{"formula": "La2Ag3Zn4In", "sg": "P-4m2", "case": "neutral In-on-Ag antisite defect (5-fold site), 30-atom simulation cell, with respect to the elemental phases", "xc": "r2SCAN+SOC", "E_form [eV]": -0.5}
{"formula": "Ta2WAl", "sg": "P4/mmm", "xc": "MACE-MPA-0 (machine-learned potential)", "bulk elastic modulus [GPa]": 209}